First-principles data

a (100)-oriented Pt2MnSc surface (space group I4/mmm) (film 6.1 angstroms in thickness) was studied in TM, where its electronic DOS in a window of about ±0.2 eV centered on the Fermi energy equals 0.611 states/eV per atom, its spin polarisation in the vicinity of the Fermi level equals -17.69 % and its largest atomic spin magnetic moment equals 4.175 Bohr magnetons.